Calculated properties

crystal, case, method, remark, Bader charge on Cu in the ground state [e], "final-state partial charge on Cu from Bader analysis, including the charge of the core hole [e]"
uncovered (111) face of copper, "surface Cu atom (bonded to 9 Cu, and to Sn of the adsorbate; 0.2 Å below the adsorbate-free surface's top heavy atom) beside intact adsorbed Sn(OMe)4, coverage 1.14 × 10¹⁴ cm⁻²", r2SCAN on r2SCAN+rVV10 geometries, "partly dissociated, with a bond stretched by over 18%", -0.14, 0.36